tetragonal Ga2ZnMgSr [I-4m2]
functional: PBEsol
lowest optical-branch frequency at the BZ center (negative for an imaginary mode): 90.96 1/cm

hexagonal VTiGe [P-62m]
functional: PBEsol
lowest optical-branch frequency at the BZ center (negative for an imaginary mode): 122.9 1/cm

hexagonal Pd5Mo [P-62m]
functional: PET-OMAD-S (machine-learned potential)
lowest optical-branch frequency at the BZ center (negative for an imaginary mode): 113.0 1/cm

orthorhombic Ta2Hf2CN2 [Imm2]
functional: HSE06
lowest optical-branch frequency at the BZ center (negative for an imaginary mode): 119.7 1/cm

tetragonal Ru2LaSiAs [I4mm], pressurized to 6 GPa
functional: PBEsol
lowest optical-branch frequency at the BZ center (negative for an imaginary mode): 130.1 1/cm

monoclinic Sn3O4 [P2_1/c], (100) in-plane biaxial strain of +2.4%
functional: r²SCAN+rVV10
lowest optical-branch frequency at the BZ center (negative for an imaginary mode): 76.78 1/cm

rhombohedral MoLa6S12 [R-3]
functional: PET-OMAD-S (machine-learned potential)
lowest optical-branch frequency at the BZ center (negative for an imaginary mode): -88.44 1/cm

monoclinic GaIn3AsPSb2 [Cm], (001) in-plane biaxial strain of -1.5%
functional: PET-OMAD-S (machine-learned potential)
lowest optical-branch frequency at the BZ center (negative for an imaginary mode): 32.11 1/cm

cubic AlIrHfMg [F-43m]
functional: r2SCAN
lowest optical-branch frequency at the BZ center (negative for an imaginary mode): 116.2 1/cm

cubic GaCoFeTi [F-43m]
functional: HSE06
lowest optical-branch frequency at the BZ center (negative for an imaginary mode): 249.2 1/cm

AgCuAsO4 [I-4], +3% shear strain between [100] and [001]
functional: r2SCAN
lowest optical-branch frequency at the BZ center (negative for an imaginary mode): 77.59 1/cm

trigonal Zr3S4Se2 [P3m1]
functional: r²SCAN+rVV10
lowest optical-branch frequency at the BZ center (negative for an imaginary mode): 22.76 1/cm

tetragonal Zn2GeSiN4 [I-42m]
functional: PBEsol
lowest optical-branch frequency at the BZ center (negative for an imaginary mode): 180.4 1/cm
mean κ_lat (T = 300 K): 56.65 W m-1 K-1
κ_lat ⊥ c at room temperature: 58.54 W m-1 K-1
lattice thermal conductivity parallel to c (300 K): 52.86 W m-1 K-1
direction-averaged lattice contribution to the thermal conductivity at room temperature with every element isotopically pure: 63.73 W m-1 K-1

orthorhombic Al3PAs2 [Imm2], pressurized to 8 GPa
functional: r2SCAN
lowest optical-branch frequency at the BZ center (negative for an imaginary mode): 93.86 1/cm
mean κ_lat (T = 300 K): 57.73 W m-1 K-1
direction-averaged lattice contribution to the thermal conductivity at room temperature with every element isotopically pure: 57.73 W m-1 K-1

rhombohedral Al2Hf3B4 [R32], -0.8% strain applied along the [1-100] axis
functional: PBEsol
lowest optical-branch frequency at the BZ center (negative for an imaginary mode): 114.6 1/cm

tetragonal InBa5 [P4/mmm], (100) in-plane biaxial strain of +1.2%
functional: HSE06
lowest optical-branch frequency at the BZ center (negative for an imaginary mode): 20.65 1/cm